Task: estimate the DFT-PBEsol result for KAgSiO3 (space group C2/c).
Answer: orientationally averaged effective hole mass (harmonic average) 1.159 m0

Q: What does r2SCAN+D3(BJ) give for ordered GaTe0.5Se0.5 (space group P-3m1)?
A: The orientationally averaged effective hole mass (harmonic average) is 0.205 m0.

Task: estimate the PBE+D3(BJ) result for ordered ZrBr1.5Cl2.5 (space group P1) (remark: doubtful).
Answer: orientationally averaged effective hole mass (harmonic average) 3.188 m0

Task: estimate the DFT-PBE result for SnGe2SiO8 (space group Pm).
Answer: orientationally averaged effective hole mass (harmonic average) 1.558 m0

Q: What does DFT-PBE give for Al5InP3As3 (space group P1)?
A: The orientationally averaged effective hole mass (harmonic average) is 0.261 m0 and the mixing energy relative to Al2PAs and In2PAs in the Cm structure is 7.448 meV atom⁻¹.

Task: estimate the DFT-PBEsol result for K2Ag2SiGeO6 (space group C2).
Answer: orientationally averaged effective hole mass (harmonic average) 1.101 m0 and highest phonon frequency at q = 0 for the cell used in the calculation 956.5 cm-1

Q: What does PW91 give for Al2BP3 (space group Pm)?
A: The orientationally averaged effective hole mass (harmonic average) is 0.338 m0.

Task: estimate the SCAN result for ScAlIn2O6 (space group Cm).
Answer: orientationally averaged effective hole mass (harmonic average) 3.199 m0